Calculated properties

Crystal, Space group, Case, Functional, Remark, Result
a-In–Ga–Zn–O with cation ratio In:Ga:Zn = 5:1:3, -, "In atom (neighbours O at 2.15, 2.17, 2.30, 2.32 and 2.45 Å; nearest metal Zn at 3.15 Å; 2.11 Å from the defect) with the most spin in its sphere at an O vacancy (charge +1; the missing O was bonded to 2 In, 1 Ga and 1 Zn; nearest metals In at 2.1 Å, Zn at 2.3 Å, In at 2.6 Å, In at 3.2 Å and Ga at 3.2 Å)", r2SCAN, a learned potential made the glass; it may ionize in a larger cell; this form is never the stable one in HSE06, net s spin on the atom (in its PAW sphere) 0.130 electrons; net p spin on the atom (in its PAW sphere) 0.069 electrons; net d spin on the atom (in its PAW sphere) 0.002 electrons
gaseous SiF3(OPh)⁻, -, "doublet, anion of: trifluoro(phenoxy)silane", ωB97X-D3(BJ), the ion is at best metastable, zero-point energy 2.807 eV
cubic boron arsenide, "F-43m, no. 216", "W atom occupying a B lattice site (W_B), relaxed off-site W, interstitial–vacancy-like configuration, defect charge -1, excluding scattering by free electrons and holes", PBEsol (partly with r2SCAN force constants) + T-matrix and Boltzmann transport, "the same calculation in r2SCAN missed its lab check on dopants that give free carriers; rough, as it's largely extrapolated to long waves; rough, as its electronic state depends on the k-points; sensitive to a small gap between the defect's levels", lattice thermal conductivity at 300 K (1e21 defects/cm³) 21.0 W/(m K)
"NH2/NH-terminated amorphous Si3N4 (4.3 NH2/nm², 4.3 NH/nm²)", -, "reaction toluidine → C7H8N* + H* (by N-H scission, opening one of the surface's Si-N bonds; toluidine = p-toluidine), cell footprint 1.16 nm², gas pressure set to 10 Pa", transition-state theory on optB88-vdW//r2SCAN+rVV10, r2SCAN+rVV10 missed its lab check on sticking probabilities; its edge-sharing tetrahedra may be unusually reactive; one patch of a glass that a learned potential made; the slab has a lower form, Arrhenius activation energy of the reaction from the adsorbed state (250 °C) 1.53 eV; log10 of the rate constant of the reaction from the adsorbed state in s⁻¹ (250 °C) -2.8; log10 of the reverse rate constant in s⁻¹ (250 °C) -5.4; log10 of the reaction probability per collision (250 °C) -12.3
pristine NiAl(110), -, "C atom (bonded to 2 H and 2 C; one of 2 alike) of intact adsorbed BuSH, surface coverage 1.08 nm⁻²", PBEsol ΔSCF on r2SCAN+rVV10 geometries, "its lab check passed, but had no case like this; the hole is probably overscreened in this small cell", "core-level C 1s binding energy (from the Fermi level, calibrated to one measured line) 285.13 eV"
the reaction CCHCHCO* → CCHCHC* + O* on Ni(111), -, -, harmonic transition-state theory on rev-vdW-DF2, this method missed its lab check on barriers, "log10 of the forward rate constant in s⁻¹ (200 °C) 1.5; log10 of the forward rate constant in s⁻¹ (300 °C) 3.4; log10 of the forward rate constant in s⁻¹ (400 °C) 4.8; log10 of the backward rate constant in s⁻¹ (300 °C, per site at unit coverages) 1.7"
β-Ga2O3, C2/m, "C on O's site next to a vacancy of O, charge +2, on the O site with 4 Ga at 1.87 to 2.08 Å and the O site with 3 Ga at 1.84 to 1.94 Å, atom: Ga with 4 O at 1.88 to 2.19 Å and 1 C at 1.97 Å, 2.0 Å from the defect", HSE06 ΔSCF on r2SCAN geometries, "such values missed their lab check, which had only other elements", core-level Ga 2p binding-energy shift (relative to the same site in the perfect crystal) 0.40 eV; core-level Ga 2p binding-energy shift (relative to the mean over Ga's sites in the perfect crystal) 0.35 eV
an extra Cu atom in amorphous HfO2, -, "charge 0, mean over cells", r2SCAN, a learned potential made the glass; charge or spin leaves the guest in some cells, Bader charge of Cu (at the start of migration) 0.50 e; net spin moment (at the start of migration) 1 μB; distance from Cu to its nearest atom (at the start of migration) 1.96 Å; strain energy of the glass (at the start of migration) 0.99 eV
a-InGaZnO4 (cooling rate 3 K/ps), -, "O atom (bonded to 3 In and 1 Ga; 3.84 Å from the defect) at an O vacancy (charge 0; the missing O was bonded to 3 In; nearest metals In at 1.7 Å, In at 2.1 Å, In at 2.4 Å, Ga at 2.9 Å and Ga at 3.5 Å)", HSE06 on r2SCAN geometries, such values missed their lab check; a learned potential made the glass, quadrupole coupling C_Q of ¹⁷O 1.77 MHz
pristine α-Al2O3(0001), -, "ordered monolayer of the thiol C6HF5S (R-SH → RS* + H*, R = pentafluorophenyl, H* on a surface anion), 1-molecule cell, 2.56 molecules/nm²", rev-vdW-DF2, not checked against measurements, "reaction energy per molecule (from the uncoated surface and the gas, negative if favourable) -1.99 eV; reaction energy per area (from the uncoated surface and the gas, negative if favourable) -5.1 eV/nm²"
3L-MoSe2 with the stacking sequence AbA CaC AcA, -, "registry given bottom first, anions in caps", r2SCAN+rVV10, -, spacing between the facing atomic planes of layers 1 and 2 (from the bottom) 3.248 Å; spacing between the facing atomic planes of layers 2 and 3 (from the bottom) 3.249 Å
aqueous half-reaction [SeO2(OH)2] + 2 H⁺ + 2 e⁻ ⇌ [SeO(OH)2] + H2O, -, -, ωB97M-V/C-PCM//B3LYP-D4 with no outer waters, the same calculation in ωB97M-V/SMD missed its lab check, standard reduction potential vs SHE 1.23 V